[r²SCAN+rVV10] pristine W(110), butyltrihydroxysilane adsorbed, 1.13 nm² periodic slab model (remark: the adsorbed molecule has a nearly broken bond): shortest distance from the molecule's Si to the surface's W = 2.60 Å, shortest distance from the molecule's O to the surface's W = 2.17 Å, maximum adsorption-induced Si–O bond stretching in the molecule = 23 %, net molecular charge in the adsorbed state (Bader partitioning) = -0.86 e